compound & space group & system & functional & result \\
\hline
CuFe & P4/mmm & - & GGA-PBE & computed band gap 0.0 eV \\
Ge$_{4}$Se$_{3}$S & - & Sb$_{S}$ center in a sheet, 1 of 4 replaced & PET-OMat-S (machine-learned potential) & ΔE$_{sub}$ 1.4 eV \\
ZnCdSSe & R3m & - & r2SCAN meta-GGA & unit-cell parameter a 4.044 Å; cell length c 40.59 Å \\
TiZrC$_{2}$ & R$\bar{3}$m & Y$_{Zr}$ center, 1 of 7 replaced & GGA-PBEsol & density of states within about 0.4 eV of the Fermi energy 0.186 states/eV per atom \\